Computed values

In the lab, CdSnP2 (I-42d) shows an electron mobility of 2000 cm²/(V s) (chalcopyrite, single crystal, 1e+17 carriers per cm³, n-type, nominally pure, solution-grown, typical value), an electron mobility of 2000 cm²/(V s) (chalcopyrite, 300 K) and an electron mobility of 2000 cm²/(V s) (chalcopyrite, n-type). At the PBEsol on HSE06 bands + spin-orbit coupling level, chalcopyrite cadmium tin diphosphide (space group I$\bar{4}$2d, #122) shows a directionally averaged electron mobility at 300 K of 4256 cm2/V·s, an in-plane (basal) electron mobility at 300 K of 4126 cm2/V·s, an electron mobility along the c axis at 300 K of 4517 cm2/V·s, a directionally averaged hole mobility at 300 K of 278.3 cm2/V·s, an in-plane (ab) hole mobility at 300 K of 230.2 cm2/V·s and a hole mobility along the c axis at 300 K of 374.4 cm2/V·s.

According to MS1, Mg$_2$CdZn$_3$O$_6$ (space group P3m1, #156) has a hole effective mass m$_h$* harmonically averaged over directions of 1.161 m_0.

At the DFT-HSE06 level, PbBiO$_2$F (space group P2$_1$/m, #11) (-1.5% axial strain in the [001] direction) shows a calculated lowest direct bandgap of 3.425 eV.

According to MACE-MPA-0 (machine-learned potential), Hf$_6$Mn$_3$NiIr$_2$ (space group Immm, #71) has an incompressibility of 162 GPa.

At the DFT-r2SCAN level, PdAlSb (space group F$\bar{4}$3m, #216) (remark: without LO-TO splitting) shows a highest-frequency Γ mode without LO–TO splitting of 201 1/cm.

According to PET-MAD-S 1.6 (machine-learned potential), HfTiWCu (space group Imm2, #44) has a highest zone-center phonon frequency of the computed cell of 251.2 1/cm.

At the DFT-r2SCAN level, Cu$_2$SiS$_3$ (space group Imm2, #44) (-1.5% (010) biaxial strain) shows a cell volume per atom of 17.1 Å3/atom.

At the GLLB-SC level, BaPbTe$_2$ (space group R3m, #160) shows a calculated lowest direct bandgap of 2.529 eV.

According to Stillinger-Weber (force field), zinc monoselenide (space group P3m1, #156) (+3% (0001) biaxial strain) has a strain energy E$_s$ of 15.33 meV atom⁻¹ and an average in-plane stress (tensile positive) of 3.685 GPa.

According to PET-OMat-S (machine-learned potential), PdAuNiIn (space group Pmmm, #47) has a min. optical phonon freq. at Γ (imag. as negative) of 80.54 1/cm.

Experimentally, unstrained GaN (wurtzite, P63mc) has an electron mobility of 1000 cm²/(V s) and a hole mobility of 30 cm²/(V s). At the PBEsol on HSE06 bands + spin-orbit coupling level, wurtzite GaN (space group P63mc) (+1.2% uniaxial strain along [1-100]) shows a directionally averaged electron mobility at 300 K of 1793 cm2/V·s, a longitudinal electron mobility (parallel to stress, 300 K) of 1857 cm2/V·s, a mean electron mobility transverse to the applied stress at 300 K of 1760 cm2/V·s, a directionally averaged hole mobility at 300 K of 87.77 cm2/V·s, a hole mobility along the stress direction at 300 K of 48.98 cm2/V·s and a mean hole mobility transverse to the applied stress at 300 K of 107.2 cm2/V·s.

At the DFT-PBEsol level, Li$_5$PS (space group P4/mmm, #123) (-0.8% axial strain in the [001] direction) (remark: without LO-TO splitting) shows a highest-frequency Γ mode without LO–TO splitting of 487 1/cm.

At the DFT-PBEsol level, In3Ti3AlAs7 (space group R3m) (remark: doubtful) shows a net magnetic moment μ of 0.11 μ_B/atom.

At the SevenNet-0 (machine-learned potential) level, TiVGe (space group I4/mmm, #139) shows a Voigt–Reuss–Hill shear modulus of 30.99 GPa, an isotropic Young's modulus in the Voigt–Reuss–Hill (VRH) scheme of 86.40 GPa, a relative energy E$_{rel}$ (reference: P4/nmm structure) of 13.03 meV atom⁻¹ and a polycrystalline Poisson's ratio ν (Hill average) of 0.394.

At the SevenNet-l3i5 (machine-learned potential) level, ScAl$_4$P$_5$ (space group I$\bar{4}$, #82) (using the ScAl$_4$As$_5$ cell parameters) (remark: without LO-TO splitting) shows a highest-frequency Γ mode without LO–TO splitting of 342 1/cm.

According to DFT-HSE06, Ti$_5$MoCo$_4$ (space group P4/mmm, #123) (-0.75% (110) biaxial strain) has a calculated electronic band gap of 0.00 eV.